With HSE06, we obtain for PdK4P2S8 (P-1, #2) a calculated minimum direct band gap of 2.929 eV.
With HISS, we obtain for the palladium cadmium arsenide Pd5CdAs (P4/mmm, #123) a DOS near EF (about ±0.2 eV) of 0.236 states/eV per atom.